Calculated properties

Task: estimate the r2SCAN+rVV10 result for a surface O atom (bonded to 3 Zr, and to S of the adsorbate; 0.7 Å below the adsorbate-free surface's top heavy atom) beside reacted SOCl2 (split into OS (on O and Zr), HCl (with H from the slab, on Zr) and Cl (on Zr)) on ZrO₂(1̄11) (monoclinic, hydroxylated, bridging OH at 4.5 nm⁻²) (areal coverage of 0.75 per square nanometer) (remark: other products may be lower).
Answer: length of the shortest oxygen–zirconium bond 2.33 Å, longest O–Zr bond length 2.57 Å and O–S bond length to the adsorbate 1.63 Å